Calculated properties

Crystal & Method & Remark & Result \\
\hline
the gas-phase reaction Si(CH3)3(OH) → Si(CH2)(CH3)2 + H2O & PBE0-D3(BJ) & - & absolute value of the TS imaginary frequency 321 cm⁻¹; C-H bond length in the transition state (breaking bond) 1.893 Å; Si-O bond length in the transition state (breaking bond) 1.994 Å; O–H distance in the transition state, forming bond 1.045 Å \\
gas-phase reaction AlH2(MeCp) → AlH3 + cyclo[C(CH2)CHCHCHCH] & PBE0-D3(BJ) & a bond opens before this saddle, over an unknown barrier & absolute value of the TS imaginary frequency 526 cm⁻¹; C-H bond length in the transition state (breaking bond) 1.877 Å; Al-C bond length in the transition state (breaking bond) 2.877 Å; Al–H distance in the transition state, forming bond 1.648 Å \\